At the HSE06 hybrid DFT level, V$_{3}$Ba$_{2}$O$_{9}$ in P2$_{1}$ (remark: without scattering by spins) shows a lattice thermal conductivity along a at 300 K by the Boltzmann equation in HSE06 of 0.66 W/(m K), a lattice thermal conductivity along b at 300 K by the Boltzmann equation in HSE06 of 1.03 W/(m K), a lattice thermal conductivity along c at 300 K by the Boltzmann equation in HSE06 of 0.88 W/(m K), a mean lattice thermal conductivity with one isotope of each element at 300 K by the Boltzmann equation in HSE06 of 0.85 W/(m K) and a lattice thermal conductivity in its best direction at 300 K by the Boltzmann equation in HSE06 of 1.03 W/(m K).
In experiments on Al2O3 (R-3c), the thermal conductivity is 30.3 W/(m K) (sapphire, single crystal, in the basal plane) and the thermal conductivity is 35 W/(m K) (α (sapphire), single crystal, along c). According to HSE06 hybrid DFT, α-alumina has a lattice thermal conductivity along a at 300 K by the Boltzmann equation in HSE06 of 34.53 W/(m K), a lattice thermal conductivity along b at 300 K by the Boltzmann equation in HSE06 of 34.53 W/(m K), a lattice thermal conductivity along c at 300 K by the Boltzmann equation in HSE06 of 38.11 W/(m K), a free path beyond which half of the heat is carried at 300 K by the Boltzmann equation in HSE06 of 49.0 nm, a mean lattice thermal conductivity with one isotope of each element at 300 K by the Boltzmann equation in HSE06 of 35.77 W/(m K) and a share of the heat-carrying phonons' scattering that is by four-phonon collisions at 300 K by the Boltzmann equation in HSE06 of 3.1 %.
At the HSE06+D3 level, InSiS$_{3}$ in P-31m shows a lattice thermal conductivity along a at 300 K by the Boltzmann equation in HSE06 of 6.87 W/(m K), a lattice thermal conductivity along b at 300 K by the Boltzmann equation in HSE06 of 6.87 W/(m K), a lattice thermal conductivity along c at 300 K by the Boltzmann equation in HSE06 of 2.77 W/(m K), a share of the heat-carrying phonons' scattering that is by four-phonon collisions at 300 K by the Boltzmann equation in HSE06 of 6.3 %, a lattice thermal conductivity in its best direction at 300 K by the Boltzmann equation in HSE06 of 6.87 W/(m K) and a free path beyond which half of the heat is carried at 300 K by the Boltzmann equation in HSE06 of 96.4 nm.
At the HSE06 hybrid DFT level, ordered Mg$_{0.8}$Cd$_{0.2}$Te in R3m shows a lattice thermal conductivity along a at 300 K by the Boltzmann equation in HSE06 of 9.10 W/(m K), a lattice thermal conductivity along b at 300 K by the Boltzmann equation in HSE06 of 9.10 W/(m K), a lattice thermal conductivity along c at 300 K by the Boltzmann equation in HSE06 of 5.64 W/(m K), a free path beyond which half of the heat is carried at 300 K by the Boltzmann equation in HSE06 of 114.0 nm, a mean lattice thermal conductivity with one isotope of each element at 300 K by the Boltzmann equation in HSE06 of 8.23 W/(m K) and a share of the heat-carrying phonons' scattering that is by four-phonon collisions at 300 K by the Boltzmann equation in HSE06 of 19.8 %.
At the HSE06 hybrid DFT level, Sn2O(PO4)2 in C2/m shows a lattice thermal conductivity along a at 300 K by the Boltzmann equation in HSE06 of 2.66 W/(m K), a lattice thermal conductivity along b at 300 K by the Boltzmann equation in HSE06 of 5.18 W/(m K), a lattice thermal conductivity along c at 300 K by the Boltzmann equation in HSE06 of 2.23 W/(m K), a free path beyond which half of the heat is carried at 300 K by the Boltzmann equation in HSE06 of 17.7 nm, a mean lattice thermal conductivity with one isotope of each element at 300 K by the Boltzmann equation in HSE06 of 3.39 W/(m K) and a share of the heat-carrying phonons' scattering that is by four-phonon collisions at 300 K by the Boltzmann equation in HSE06 of 32.1 %.
According to HSE06 hybrid DFT, o-phosphorus pentoxide has a lattice thermal conductivity along a at 300 K by the Boltzmann equation in HSE06 of 5.34 W/(m K), a lattice thermal conductivity along b at 300 K by the Boltzmann equation in HSE06 of 3.26 W/(m K), a lattice thermal conductivity along c at 300 K by the Boltzmann equation in HSE06 of 2.65 W/(m K), a free path beyond which half of the heat is carried at 300 K by the Boltzmann equation in HSE06 of 6.2 nm, a mean lattice thermal conductivity with one isotope of each element at 300 K by the Boltzmann equation in HSE06 of 3.75 W/(m K) and a share of the heat-carrying phonons' scattering that is by four-phonon collisions at 300 K by the Boltzmann equation in HSE06 of 31.2 %.
At the HSE06 hybrid DFT level, KCuTiSe3 in P21/m shows a lattice thermal conductivity along a at 300 K by the Boltzmann equation in HSE06 of 0.89 W/(m K), a lattice thermal conductivity along b at 300 K by the Boltzmann equation in HSE06 of 2.66 W/(m K), a lattice thermal conductivity along c at 300 K by the Boltzmann equation in HSE06 of 1.03 W/(m K), a free path beyond which half of the heat is carried at 300 K by the Boltzmann equation in HSE06 of 16.0 nm, a mean lattice thermal conductivity with one isotope of each element at 300 K by the Boltzmann equation in HSE06 of 1.68 W/(m K) and a share of the heat-carrying phonons' scattering that is by four-phonon collisions at 300 K by the Boltzmann equation in HSE06 of 9.9 %.
According to HSE06 hybrid DFT, Mn$_{3}$Rb$_{2}$Te$_{4}$ in Ibam (remark: without scattering by spins) has a lattice thermal conductivity along a at 300 K by the Boltzmann equation in HSE06 of 0.68 W/(m K), a lattice thermal conductivity along b at 300 K by the Boltzmann equation in HSE06 of 0.60 W/(m K), a lattice thermal conductivity along c at 300 K by the Boltzmann equation in HSE06 of 0.36 W/(m K), a mean lattice thermal conductivity with one isotope of each element at 300 K by the Boltzmann equation in HSE06 of 0.55 W/(m K) and a lattice thermal conductivity in its best direction at 300 K by the Boltzmann equation in HSE06 of 0.68 W/(m K).
At the HSE06 hybrid DFT level, SnCdLi$_{2}$S$_{4}$ in Pmn2$_{1}$ shows a lattice thermal conductivity along a at 300 K by the Boltzmann equation in HSE06 of 8.15 W/(m K), a lattice thermal conductivity along b at 300 K by the Boltzmann equation in HSE06 of 3.53 W/(m K), a lattice thermal conductivity along c at 300 K by the Boltzmann equation in HSE06 of 6.21 W/(m K), a free path beyond which half of the heat is carried at 300 K by the Boltzmann equation in HSE06 of 97.8 nm, a mean lattice thermal conductivity with one isotope of each element at 300 K by the Boltzmann equation in HSE06 of 6.13 W/(m K) and a share of the heat-carrying phonons' scattering that is by four-phonon collisions at 300 K by the Boltzmann equation in HSE06 of 11.5 %.
According to HSE06 hybrid DFT, ZnCu$_{2}$GeTeS$_{3}$ in Cm has a lattice thermal conductivity along a at 300 K by the Boltzmann equation in HSE06 of 6.61 W/(m K), a lattice thermal conductivity along b at 300 K by the Boltzmann equation in HSE06 of 5.33 W/(m K), a lattice thermal conductivity along c at 300 K by the Boltzmann equation in HSE06 of 5.98 W/(m K), a free path beyond which half of the heat is carried at 300 K by the Boltzmann equation in HSE06 of 131.6 nm, a mean lattice thermal conductivity with one isotope of each element at 300 K by the Boltzmann equation in HSE06 of 5.97 W/(m K) and a share of the heat-carrying phonons' scattering that is by four-phonon collisions at 300 K by the Boltzmann equation in HSE06 of 13.8 %.
According to HSE06 hybrid DFT, SnGa$_{4}$O$_{8}$ in C2/m has a lattice thermal conductivity along a at 300 K by the Boltzmann equation in HSE06 of 8.47 W/(m K), a lattice thermal conductivity along b at 300 K by the Boltzmann equation in HSE06 of 19.43 W/(m K), a lattice thermal conductivity along c at 300 K by the Boltzmann equation in HSE06 of 11.37 W/(m K), a free path beyond which half of the heat is carried at 300 K by the Boltzmann equation in HSE06 of 52.9 nm, a mean lattice thermal conductivity with one isotope of each element at 300 K by the Boltzmann equation in HSE06 of 13.32 W/(m K) and a share of the heat-carrying phonons' scattering that is by four-phonon collisions at 300 K by the Boltzmann equation in HSE06 of 5.2 %.
At the HSE06 hybrid DFT level, Hf$_{7}$Sr$_{2}$O$_{16}$ in R-3 shows a lattice thermal conductivity along a at 300 K by the Boltzmann equation in HSE06 of 5.35 W/(m K), a lattice thermal conductivity along b at 300 K by the Boltzmann equation in HSE06 of 5.35 W/(m K), a lattice thermal conductivity along c at 300 K by the Boltzmann equation in HSE06 of 6.30 W/(m K), a free path beyond which half of the heat is carried at 300 K by the Boltzmann equation in HSE06 of 41.5 nm, a mean lattice thermal conductivity with one isotope of each element at 300 K by the Boltzmann equation in HSE06 of 5.67 W/(m K) and a share of the heat-carrying phonons' scattering that is by four-phonon collisions at 300 K by the Boltzmann equation in HSE06 of 4.3 %.